Compound & Symmetry & Method & Result \\
\hline
pyrite FeS2 & Pa-3 & r2SCAN + SOC & magnitude of the valence-band spin splitting 0.00 meV; valence-band spin-splitting constant 0.00 eV Å; spin splitting of the conduction band 0.00 meV; CB spin-splitting coefficient α 0.00 eV Å \\
C$_{17}$H$_{13}$F$_4$NO & P-1, #2 & r2SCAN + SOC & magnitude of the valence-band spin splitting 0.00 meV; valence-band spin-splitting constant 0.00 eV Å; spin splitting of the conduction band 0.00 meV; CB spin-splitting coefficient α 0.00 eV Å \\
Na$_2$Pd(SO$_4$)$_2$ & P-1, #2 & r2SCAN + SOC & magnitude of the valence-band spin splitting 0.00 meV; valence-band spin-splitting constant 0.00 eV Å; spin splitting of the conduction band 0.00 meV; CB spin-splitting coefficient α 0.00 eV Å \\
Cs$_3$RbTl$_2$Br$_6$ & C2/m, #12 & r2SCAN + SOC & magnitude of the valence-band spin splitting 0.00 meV; valence-band spin-splitting constant 0.00 eV Å; spin splitting of the conduction band 0.00 meV; CB spin-splitting coefficient α 0.00 eV Å \\
CaBi$_2$O(BO$_3$)$_2$ & Pnma, #62 & r2SCAN + SOC & magnitude of the valence-band spin splitting 0.00 meV; valence-band spin-splitting constant 0.00 eV Å; spin splitting of the conduction band 0.00 meV; CB spin-splitting coefficient α 0.00 eV Å \\
kyanite-type Al$_2$GeO$_5$ & - & r2SCAN + SOC & magnitude of the valence-band spin splitting 0.00 meV; valence-band spin-splitting constant 0.00 eV Å; spin splitting of the conduction band 0.00 meV; CB spin-splitting coefficient α 0.00 eV Å \\
NH$_6$AsO$_4$ & I-42d, #122 & r2SCAN + SOC & magnitude of the valence-band spin splitting 9 meV; spin splitting of the conduction band 0.00 meV \\
C$_8$H$_{13}$ClN$_2$O$_4$Pd & P2$_1$/m, #11 & r2SCAN + SOC & magnitude of the valence-band spin splitting 0.00 meV; valence-band spin-splitting constant 0.00 eV Å; spin splitting of the conduction band 0.00 meV; CB spin-splitting coefficient α 0.00 eV Å \\
C$_2$H$_{11}$N$_9$O$_8$ & Cc, #9 & r2SCAN + SOC & magnitude of the valence-band spin splitting 0.00 meV; spin splitting of the conduction band 0.00 meV \\
ZnSnF$_4$ & C2/c, #15 & r2SCAN + SOC & magnitude of the valence-band spin splitting 0.00 meV; valence-band spin-splitting constant 0.00 eV Å; spin splitting of the conduction band 0.00 meV; CB spin-splitting coefficient α 0.00 eV Å \\
C$_{11}$H$_{11}$NO$_5$Zn & P2$_1$, #4 & r2SCAN + SOC & magnitude of the valence-band spin splitting 0.00 meV; spin splitting of the conduction band 0.00 meV \\
Li$_6$PbI$_8$ & Fm-3m, #225 & r2SCAN + SOC & magnitude of the valence-band spin splitting 0.00 meV; valence-band spin-splitting constant 0.00 eV Å; spin splitting of the conduction band 0.00 meV; CB spin-splitting coefficient α 0.00 eV Å \\
CaIr2As2 & P3221 & r2SCAN + SOC & magnitude of the valence-band spin splitting 110 meV; spin splitting of the conduction band 110 meV; CB spin-splitting coefficient α 0.75 eV Å \\
Hf$_2$WO$_4$(PO$_4$)$_2$ & Pbcn, #60 & r2SCAN + SOC & magnitude of the valence-band spin splitting 0.00 meV; valence-band spin-splitting constant 0.00 eV Å; spin splitting of the conduction band 0.00 meV; CB spin-splitting coefficient α 0.00 eV Å \\
CdZn$_2$F$_6$ & C2/m, #12 & r2SCAN + SOC & magnitude of the valence-band spin splitting 0.00 meV; valence-band spin-splitting constant 0.00 eV Å; spin splitting of the conduction band 0.00 meV; CB spin-splitting coefficient α 0.00 eV Å \\
Ag$_2$SnSiTe$_4$ & Fmm2, #42 & r2SCAN + SOC & magnitude of the valence-band spin splitting 20 meV; valence-band spin-splitting constant 0.64 eV Å; spin splitting of the conduction band 12 meV; CB spin-splitting coefficient α 0.45 eV Å \\
RbKAs$_3$ & Fmmm, #69 & r2SCAN + SOC & magnitude of the valence-band spin splitting 0.00 meV; valence-band spin-splitting constant 0.00 eV Å; spin splitting of the conduction band 0.00 meV; CB spin-splitting coefficient α 0.00 eV Å \\
In$_3$AlF$_6$ & Fm-3m, #225 & r2SCAN + SOC & magnitude of the valence-band spin splitting 0.00 meV; valence-band spin-splitting constant 0.00 eV Å; spin splitting of the conduction band 0.00 meV; CB spin-splitting coefficient α 0.00 eV Å \\
Ba5ZrN4F2 & Amm2 & r2SCAN + SOC & magnitude of the valence-band spin splitting 5 meV; spin splitting of the conduction band 0.00 meV \\
HgBr & I4/mmm & r2SCAN + SOC & magnitude of the valence-band spin splitting 0.00 meV; valence-band spin-splitting constant 0.00 eV Å; spin splitting of the conduction band 0.00 meV; CB spin-splitting coefficient α 0.00 eV Å \\
Ba2H3At & P-3m1 & r2SCAN + SOC & magnitude of the valence-band spin splitting 0.00 meV; valence-band spin-splitting constant 0.00 eV Å; spin splitting of the conduction band 0.00 meV; CB spin-splitting coefficient α 0.00 eV Å \\
LaMg$_3$Bi$_3$ & P6$_3$/m, #176 & r2SCAN + SOC & magnitude of the valence-band spin splitting 0.00 meV; valence-band spin-splitting constant 0.00 eV Å; spin splitting of the conduction band 0.00 meV; CB spin-splitting coefficient α 0.00 eV Å \\
layered monoclinic GeS$_2$ & - & r2SCAN + SOC & magnitude of the valence-band spin splitting 0.00 meV; valence-band spin-splitting constant 0.00 eV Å; spin splitting of the conduction band 0.00 meV; CB spin-splitting coefficient α 0.00 eV Å \\
CeAcTaN4 & Cmcm & r2SCAN + SOC & magnitude of the valence-band spin splitting 0.00 meV; valence-band spin-splitting constant 0.00 eV Å; spin splitting of the conduction band 0.00 meV; CB spin-splitting coefficient α 0.00 eV Å \\
K$_6$U$_2$Mo$_4$O$_{21}$ & P-1, #2 & r2SCAN + SOC & magnitude of the valence-band spin splitting 0.00 meV; valence-band spin-splitting constant 0.00 eV Å; spin splitting of the conduction band 0.00 meV; CB spin-splitting coefficient α 0.00 eV Å \\
C$_{40}$H$_{26}$Br$_2$ & C2, #5 & r2SCAN + SOC & magnitude of the valence-band spin splitting 0.00 meV; spin splitting of the conduction band 0.00 meV \\
C$_{12}$H$_{11}$F$_3$N$_6$ & P-1, #2 & r2SCAN + SOC & magnitude of the valence-band spin splitting 0.00 meV; valence-band spin-splitting constant 0.00 eV Å; spin splitting of the conduction band 0.00 meV; CB spin-splitting coefficient α 0.00 eV Å \\
Ba2BiAlS5 & Pnma & r2SCAN + SOC & magnitude of the valence-band spin splitting 0.00 meV; valence-band spin-splitting constant 0.00 eV Å; spin splitting of the conduction band 0.00 meV; CB spin-splitting coefficient α 0.00 eV Å \\
FrCu$_2$BrCl$_2$ & P2$_1$/m, #11 & r2SCAN + SOC & magnitude of the valence-band spin splitting 0.00 meV; valence-band spin-splitting constant 0.00 eV Å; spin splitting of the conduction band 0.00 meV; CB spin-splitting coefficient α 0.00 eV Å \\
C18H12CrF6 & P-1 & r2SCAN + SOC & magnitude of the valence-band spin splitting 0.00 meV; valence-band spin-splitting constant 0.00 eV Å; spin splitting of the conduction band 0.00 meV; CB spin-splitting coefficient α 0.00 eV Å \\
La$_2$Zn$_2$SbAsO$_2$ & P4mm, #99 & r2SCAN + SOC & magnitude of the valence-band spin splitting 0.00 meV; spin splitting of the conduction band 0.00 meV \\
RbAg2TaS4 & Ama2 & r2SCAN + SOC & magnitude of the valence-band spin splitting 24 meV; spin splitting of the conduction band 15 meV \\